## trigonal Ta10Ga6C [P-31m, #162], Pb incorporated on the Ga sublattice, 1 in 12
MACE-MPA-0 (machine-learned potential) results
substitution energy E_sub: 2.42 eV